First-principles data

InGaZnO$_4$ with an amorphous structure, O atom (bonded to 1 In, 1 Ga and 2 Zn at 1.87 to 2.15 Å), quenched sample no. 3, free of defects by DFT (r2SCAN) (remark: such values missed their lab check; a learned potential made the glass) => ¹⁷O quadrupole coupling C_Q (eQV_zz/h) -1.55 MHz, electric field gradient asymmetry parameter 0.57